Task: estimate the r2SCAN result for the Σ17 (223)[1-10] symmetric tilt grain boundary in bcc Ta (remark: may depend on the cell's size).
Answer: shortest Ta-Ta distance 2.56 Å